Calculated properties

* SiF2I2 adsorbed on Si-terminated tetragonal MoSi2(112): r2SCAN+rVV10//rev-vdW-DF2 (remark: the same calculation in rev-vdW-DF2 missed its lab check on binding energies) harmonic free energy of adsorption at 10 Pa (200 °C) 0.76 eV, harmonic free energy of adsorption at 10 Pa (300 °C) 1.02 eV, harmonic free energy of adsorption at 10 Pa (400 °C) 1.27 eV
* BHCl2 adsorbed on Ni(111): r2SCAN+rVV10//rev-vdW-DF2 (remark: the same calculation in rev-vdW-DF2 missed its lab check on binding energies) harmonic free energy of adsorption at 10 Pa (200 °C) -0.66 eV, harmonic free energy of adsorption at 10 Pa (300 °C) -0.40 eV, harmonic free energy of adsorption at 10 Pa (400 °C) -0.15 eV
* MoO2I/Mo(321) adsorption system: RPBE//rev-vdW-DF2 (remark: the same calculation in rev-vdW-DF2 missed its lab check on binding energies; some starts fell apart, so it may be short-lived) harmonic free energy of adsorption at 10 Pa (200 °C) -3.43 eV, harmonic free energy of adsorption at 10 Pa (300 °C) -3.12 eV, harmonic free energy of adsorption at 10 Pa (400 °C) -2.82 eV
* SiHI3 adsorbed on Si-terminated C54-TiSi2(111): optB88-vdW//rev-vdW-DF2 (remark: the same calculation in rev-vdW-DF2 missed its lab check on binding energies; some starts fell apart, so it may be short-lived) harmonic free energy of adsorption at 10 Pa (200 °C) 0.59 eV, harmonic free energy of adsorption at 10 Pa (300 °C) 0.86 eV, harmonic free energy of adsorption at 10 Pa (400 °C) 1.12 eV
* adsorbed CH3CH2CH3 on the Ru/Si-terminated (110) surface of CsCl-type RuSi: r2SCAN+rVV10//rev-vdW-DF2 (remark: the same calculation in rev-vdW-DF2 missed its lab check on binding energies) harmonic free energy of adsorption at 10 Pa (200 °C) 0.65 eV, harmonic free energy of adsorption at 10 Pa (300 °C) 0.87 eV, harmonic free energy of adsorption at 10 Pa (400 °C) 1.08 eV
* AlH(N(CH3)2)2 adsorbed on Al-terminated Al3Ta(110): RPBE//rev-vdW-DF2 (remark: the same calculation in rev-vdW-DF2 missed its lab check on binding energies) harmonic free energy of adsorption at 10 Pa (200 °C) -0.14 eV, harmonic free energy of adsorption at 10 Pa (300 °C) 0.18 eV, harmonic free energy of adsorption at 10 Pa (400 °C) 0.49 eV
* IrH(PF3)4/Ir(111) adsorption system: rev-vdW-DF2 (remark: this method missed its lab check on binding energies; some starts fell apart, so it may be short-lived) harmonic free energy of adsorption at 10 Pa (200 °C) 0.74 eV, harmonic free energy of adsorption at 10 Pa (300 °C) 1.02 eV, harmonic free energy of adsorption at 10 Pa (400 °C) 1.30 eV
* N2H4/Pt(111) adsorption system: rev-vdW-DF2 (remark: this method missed its lab check on binding energies) harmonic free energy of adsorption at 10 Pa (200 °C) -0.30 eV, harmonic free energy of adsorption at 10 Pa (300 °C) -0.06 eV, harmonic free energy of adsorption at 10 Pa (400 °C) 0.17 eV
* adsorbed CH3CH(CH3)NCHCHNH on Ni/Si-terminated NiSi(111): RPBE//rev-vdW-DF2 (remark: the same calculation in rev-vdW-DF2 missed its lab check on binding energies; the surface itself rearranges) harmonic free energy of adsorption at 10 Pa (200 °C) -0.29 eV, harmonic free energy of adsorption at 10 Pa (300 °C) 0.04 eV, harmonic free energy of adsorption at 10 Pa (400 °C) 0.37 eV
* CH3OH adsorbed on Ru(10-15): rev-vdW-DF2 (remark: this method missed its lab check on binding energies) harmonic free energy of adsorption at 10 Pa (200 °C) 0.16 eV, harmonic free energy of adsorption at 10 Pa (300 °C) 0.40 eV, harmonic free energy of adsorption at 10 Pa (400 °C) 0.63 eV
* CH3 adsorbate on Si-terminated RhSi(011) with the MnP structure (lattice axes b < a < c): optB88-vdW//rev-vdW-DF2 (remark: the same calculation in rev-vdW-DF2 missed its lab check on binding energies) harmonic free energy of adsorption at 10 Pa (200 °C) -1.41 eV, harmonic free energy of adsorption at 10 Pa (300 °C) -1.18 eV, harmonic free energy of adsorption at 10 Pa (400 °C) -0.95 eV
* Co(CO)4/Co(0001) adsorption system: rev-vdW-DF2 (remark: this method missed its lab check on binding energies; a ligand is bound by another atom than usual) harmonic free energy of adsorption at 10 Pa (200 °C) -2.13 eV, harmonic free energy of adsorption at 10 Pa (300 °C) -1.80 eV, harmonic free energy of adsorption at 10 Pa (400 °C) -1.48 eV
* SiBr2I2 adsorbed on Si-terminated Mo3Si(110): optB88-vdW//rev-vdW-DF2 (remark: the same calculation in rev-vdW-DF2 missed its lab check on binding energies) harmonic free energy of adsorption at 10 Pa (200 °C) -0.96 eV, harmonic free energy of adsorption at 10 Pa (300 °C) -0.69 eV, harmonic free energy of adsorption at 10 Pa (400 °C) -0.41 eV
* IrCl(CO)3 adsorbed on Al/Ir-terminated IrAl(110): RPBE//rev-vdW-DF2 (remark: the same calculation in rev-vdW-DF2 missed its lab check on binding energies; some starts fell apart, so it may be short-lived) harmonic free energy of adsorption at 10 Pa (200 °C) 0.12 eV, harmonic free energy of adsorption at 10 Pa (300 °C) 0.42 eV, harmonic free energy of adsorption at 10 Pa (400 °C) 0.73 eV
* adsorbed Si(CH3)3(N(CH3)2) on W(110): r2SCAN+rVV10//rev-vdW-DF2 (remark: the same calculation in rev-vdW-DF2 missed its lab check on binding energies) harmonic free energy of adsorption at 10 Pa (200 °C) 0.04 eV, harmonic free energy of adsorption at 10 Pa (300 °C) 0.33 eV, harmonic free energy of adsorption at 10 Pa (400 °C) 0.63 eV
* Al(CH3CH(CH2)CH3)2(CH2CHCH2) adsorbed on Al/Rh-terminated RhAl(110): optB88-vdW//rev-vdW-DF2 (remark: the same calculation in rev-vdW-DF2 missed its lab check on binding energies; a bond is so stretched that an adsorbate may be little more than its pieces) harmonic free energy of adsorption at 10 Pa (200 °C) -1.17 eV, harmonic free energy of adsorption at 10 Pa (300 °C) -0.86 eV, harmonic free energy of adsorption at 10 Pa (400 °C) -0.56 eV
* SiH3OH adsorbate on Mo5Si3(110), Si-terminated: RPBE//rev-vdW-DF2 (remark: the same calculation in rev-vdW-DF2 missed its lab check on binding energies) harmonic free energy of adsorption at 10 Pa (200 °C) 0.57 eV, harmonic free energy of adsorption at 10 Pa (300 °C) 0.83 eV, harmonic free energy of adsorption at 10 Pa (400 °C) 1.08 eV
* Br(ads) on Al3Sc(111), Al/Sc-terminated: optB88-vdW//rev-vdW-DF2 (remark: the same calculation in rev-vdW-DF2 missed its lab check on binding energies) harmonic free energy of adsorption at 10 Pa (200 °C) -2.58 eV, harmonic free energy of adsorption at 10 Pa (300 °C) -2.38 eV, harmonic free energy of adsorption at 10 Pa (400 °C) -2.18 eV
* NbH3Cp2 adsorbed on Si-terminated NbSi2(10-12): optB88-vdW//rev-vdW-DF2 (remark: the same calculation in rev-vdW-DF2 missed its lab check on binding energies) harmonic free energy of adsorption at 10 Pa (200 °C) -0.19 eV, harmonic free energy of adsorption at 10 Pa (300 °C) 0.08 eV, harmonic free energy of adsorption at 10 Pa (400 °C) 0.36 eV
* SiBr4 adsorbed on Si-terminated TaSi2(10-12): r2SCAN+rVV10//rev-vdW-DF2 (remark: the same calculation in rev-vdW-DF2 missed its lab check on binding energies) harmonic free energy of adsorption at 10 Pa (200 °C) 0.75 eV, harmonic free energy of adsorption at 10 Pa (300 °C) 1.00 eV, harmonic free energy of adsorption at 10 Pa (400 °C) 1.25 eV
* HCHO adsorbed on Si-terminated PtSi(011) (axes b < a < c): optB88-vdW//rev-vdW-DF2 (remark: the same calculation in rev-vdW-DF2 missed its lab check on binding energies) harmonic free energy of adsorption at 10 Pa (200 °C) -0.68 eV, harmonic free energy of adsorption at 10 Pa (300 °C) -0.42 eV, harmonic free energy of adsorption at 10 Pa (400 °C) -0.16 eV
* CpH adsorbed on Al/Ni-terminated NiAl(110): rev-vdW-DF2 (remark: this method missed its lab check on binding energies) harmonic free energy of adsorption at 10 Pa (200 °C) 0.67 eV, harmonic free energy of adsorption at 10 Pa (300 °C) 0.94 eV, harmonic free energy of adsorption at 10 Pa (400 °C) 1.22 eV
* TiI3 on Al-terminated gamma-TiAl(110): r2SCAN+rVV10//rev-vdW-DF2 (remark: the same calculation in rev-vdW-DF2 missed its lab check on binding energies; the slab's lower magnetic state isn't used) harmonic free energy of adsorption at 10 Pa (200 °C) -1.57 eV, harmonic free energy of adsorption at 10 Pa (300 °C) -1.29 eV, harmonic free energy of adsorption at 10 Pa (400 °C) -1.01 eV
* W((CH3)3CN)2(N(CH3)2)2 adsorbed on Si-terminated tetragonal WSi2(112): rev-vdW-DF2 (remark: this method missed its lab check on binding energies) harmonic free energy of adsorption at 10 Pa (200 °C) -0.80 eV, harmonic free energy of adsorption at 10 Pa (300 °C) -0.41 eV, harmonic free energy of adsorption at 10 Pa (400 °C) -0.02 eV
* CH3OH/Rh(211) adsorption system: optB88-vdW//rev-vdW-DF2 (remark: the same calculation in rev-vdW-DF2 missed its lab check on binding energies) harmonic free energy of adsorption at 10 Pa (200 °C) 0.30 eV, harmonic free energy of adsorption at 10 Pa (300 °C) 0.53 eV, harmonic free energy of adsorption at 10 Pa (400 °C) 0.76 eV
* CHCCHCO adsorbate on CoSi2(111), Si-terminated: RPBE//rev-vdW-DF2 (remark: the same calculation in rev-vdW-DF2 missed its lab check on binding energies) harmonic free energy of adsorption at 10 Pa (200 °C) -0.27 eV, harmonic free energy of adsorption at 10 Pa (300 °C) 0.06 eV, harmonic free energy of adsorption at 10 Pa (400 °C) 0.39 eV
* BH3/Cu(111) adsorption system: optB88-vdW//rev-vdW-DF2 (remark: the same calculation in rev-vdW-DF2 missed its lab check on binding energies) harmonic free energy of adsorption at 10 Pa (200 °C) -0.13 eV, harmonic free energy of adsorption at 10 Pa (300 °C) 0.11 eV, harmonic free energy of adsorption at 10 Pa (400 °C) 0.34 eV
* CH2CHCCH adsorbed on Si-terminated IrSi(011) (axes b < a < c): RPBE//rev-vdW-DF2 (remark: the same calculation in rev-vdW-DF2 missed its lab check on binding energies) harmonic free energy of adsorption at 10 Pa (200 °C) -0.14 eV, harmonic free energy of adsorption at 10 Pa (300 °C) 0.17 eV, harmonic free energy of adsorption at 10 Pa (400 °C) 0.48 eV
* C2H2* on Al-terminated θ-CuAl2(001): optB88-vdW//rev-vdW-DF2 (remark: the same calculation in rev-vdW-DF2 missed its lab check on binding energies) harmonic free energy of adsorption at 10 Pa (200 °C) -1.02 eV, harmonic free energy of adsorption at 10 Pa (300 °C) -0.77 eV, harmonic free energy of adsorption at 10 Pa (400 °C) -0.52 eV
* adsorbed AlI3 on Al/Co-terminated CoAl(110): optB88-vdW//rev-vdW-DF2 (remark: the same calculation in rev-vdW-DF2 missed its lab check on binding energies; an adsorbate has partly split) harmonic free energy of adsorption at 10 Pa (200 °C) -1.97 eV, harmonic free energy of adsorption at 10 Pa (300 °C) -1.70 eV, harmonic free energy of adsorption at 10 Pa (400 °C) -1.43 eV
* N2H4 adsorbed on Hf/N-terminated HfN(100): r2SCAN+rVV10//rev-vdW-DF2 (remark: the same calculation in rev-vdW-DF2 missed its lab check on binding energies; the program warned about an electronic state) harmonic free energy of adsorption at 10 Pa (200 °C) -0.30 eV, harmonic free energy of adsorption at 10 Pa (300 °C) -0.05 eV, harmonic free energy of adsorption at 10 Pa (400 °C) 0.21 eV
* adsorbed NiCl2 on the Ni-terminated (100) surface of δ-Ni2Si (axis convention b < a < c): optB88-vdW//rev-vdW-DF2 (remark: the same calculation in rev-vdW-DF2 missed its lab check on binding energies) harmonic free energy of adsorption at 10 Pa (200 °C) -2.48 eV, harmonic free energy of adsorption at 10 Pa (300 °C) -2.21 eV, harmonic free energy of adsorption at 10 Pa (400 °C) -1.95 eV